Calculated properties

We ran r²SCAN on Am₆O₁₂Re (R-3, #148) and found that its density of states at the Fermi level is 0.42 per eV per atom.